DFT results

compound; theory; remark; segregation energy, E_seg, with respect to the most stable bulk site in Ir (negative for attraction) [eV]
Ru diffusion along the Σ5 (310)[001] symmetric tilt grain boundary in fcc Ir; DFT (PBEsol); "the same calculation in r2SCAN missed its lab check; not relaxed in its magnetic state"; -0.06